DFT results

When the band of the Hf-O stretch of OH bonded to Hf (mixed with the bend of OH bonded to Hf; the lower in wavenumber of 2 such; one mode per cell) at the reacting site before the step O-Hf(C5H5)(OH)2* + H2O → O-Hf(OH)3* + CpH (earlier: HfCp(NMe2)3 binds at O-H and loses NMe2 as HNMe2, then H2O replaces the grafted group's NMe2 with OH, releasing HNMe2 (twice)) on SiO2(101) (α-cristobalite, 4.9 single silanols/nm²) (1.6 nm² supercell) is calculated with DFT-PBEsol, the average length of the stretching bonds is 1.984 Å.